DFT results

r2SCAN+rVV10//rev-vdW-DF2 gives the reaction Co(CH2CHCH2)* → Co(CH2CHCH)* + H* on Al/Co-terminated CoAl(110) (remark: this method puts whole depositions too far uphill; the energy of spin polarization is rev-vdW-DF2's; the program warned about an electronic state; the slab's lower magnetic state isn't used) an energy of reaction with all species adsorbed separately of -0.03 eV.
optB88-vdW//rev-vdW-DF2 gives the reaction Al(C2H5)2(EtCp)* → Al(C2H5)(EtCp)* + C2H5* on Al-terminated RuAl(100) (remark: this method puts whole depositions too far uphill) an energy of reaction with all species adsorbed separately of 0.04 eV.
rev-vdW-DF2 gives Mo(NH₃)Cl₅* dissociation to Mo(NH₃)Cl₄* and Cl* on the Mo/N termination of β-Mo₂N(001) (remark: this method puts whole depositions too far uphill) an energy of reaction with all species adsorbed separately of -2.77 eV.
HSE06-D3(BJ)//r2SCAN+rVV10 predicts that the reaction [C2H3O2]* + Hf(NEtMe)4 → NEtMe* + [C2H3O2]Hf(NEtMe)3 (Hf(NEtMe)4 = tetrakis(ethylmethylamido)hafnium) at a full inhibitor layer of acetic acid (bound by AcOH + OH* → C2H3O2* + H2O; 3.4 per nm²) on amorphous SiO2 with 4.1 OH per nm² (1.45 nm² cell) (remark: not checked against measurements; one patch of a glass that a learned potential made; the slab has a lower form) has a reaction energy before product desorption, relative to the separated reactants of -1.39 eV and an energy of the separated products relative to the separated reactants of -0.62 eV.
rev-vdW-DF2 gives CH₂CHCCH₂* + O* -> CH₂CHCCH* + OH* on Mo (110) (remark: not checked against measurements) an energy of reaction with all species adsorbed separately of 0.39 eV.
HSE06-D3(BJ)//r2SCAN+rVV10 with a ωB97M-V cluster correction gives the etch step (*O)(*Si)(*SiF)SiF + F(g) → (*Si)(*SiF)SiF2 + *O• (F• breaking the Si-O back bond, from the Si side; O inserted in one of its back bonds) on (2×1) Si(100) with F on every dimer atom, one each (1.18 nm² surface cell) (remark: not checked against measurements; other bonds change too) an energy change from the separated reactants to the product of -2.74 eV.
RPBE//rev-vdW-DF2 gives the elementary step Mo(CO)* → Mo* + CO* on the Si-terminated Mo₃Si(110) slab (remark: this method puts whole depositions too far uphill) an energy of reaction with all species adsorbed separately of 0.18 eV.
rev-vdW-DF2//r2SCAN+rVV10 predicts that the reaction SiHSiH3(g) + H* → SiH2(SiH3)* (insertion in a surface bond) at a surface Ge atom on H-covered Ge(110) (1.36 nm² cell) (remark: not checked against measurements; a structure isn't fully relaxed) has an energy change on going from the separated reactants to the product of -2.86 eV.
optB88-vdW//rev-vdW-DF2 gives the reaction SiF2I2* → SiF2I* + I* on Si-terminated CoSi2(111) (remark: not checked against measurements) an energy of reaction with all species adsorbed separately of -1.23 eV.
RPBE//rev-vdW-DF2 gives the reaction Ni(CH2CHCH2)(Cp)* → Ni(cyclo[CCHCHCHCH])(CH2CHCH2)* + H* on Al/Ni-terminated NiAl(110) precovered with 0.6 Ni(Cp) per nm² (surface cell area 1.64 nm²) (remark: this method puts whole depositions too far uphill) an energy of reaction with all species adsorbed separately of 0.09 eV.
r2SCAN+rVV10//rev-vdW-DF2 predicts that the elementary step MoF₄* + * → MoF₃* + F* on tetragonal MoSi₂(112) with Si termination (remark: this method puts whole depositions too far uphill) has an energy of reaction with all species adsorbed separately of -0.86 eV.
rev-vdW-DF2 predicts that NH₃* + O* -> NH₂* + OH* on Ir (111) (remark: not checked against measurements) has an energy of reaction with all species adsorbed separately of 0.56 eV.